Simulation summary

According to PBE+U, MnHgF₄ (manganese mercury fluoride) in I4/mcm has a lattice constant a of 5.456 Å and a lattice constant c of 11.05 Å. According to revPBE, Tl₂LiBiCl₆ (thallium lithium bismuth chloride) in P4/mmm has a calculated smallest direct gap of 1.598 eV.